r²SCAN run on nickel monoaluminide (Pm-3m, no. 221), F substituting for Al in an off-center position (remark: not checked against measurements) finished: defect formation energy relative to the lowest-energy F site at the Ni-rich limit where a native defect becomes spontaneous = 0.66 eV, defect formation energy relative to the lowest-energy F site at the Al-rich limit where a native defect becomes spontaneous = 2.71 eV, formation energy above that of the most favorable F site, for chemical potentials at the middle of their allowed range = 1.68 eV
ωB97M-V//ωB97X-D3(BJ) run on dissociative electron attachment to gas-phase RuCl2Br2 yielding RuClBr2⁻ + Cl (remark: not checked against measurements) finished: 0 K thermochemical threshold energy = -1.48 eV
rev-vdW-DF2 run on formation of adsorbed Cp and SiCl from adsorbed cyclo[CH(SiCl)CHCHCHCH] on silicon-terminated C49-TiSi2(021) (axis convention a < c < b) (remark: not checked against measurements) finished: ΔE of reaction with adsorbates at infinite separation = -0.06 eV
PBEsol on HSE06 geometries run on disilicon dinitride oxide (Cmc21, no. 36), B on the Si site paired with an O monovacancy, charge 0, spin 1/2, about C1 symmetry, nucleus: Si with 3 N at 1.73 to 1.74 Å, with the most spin finished: atomic spin population (Voronoi partitioning) = 0.623 electrons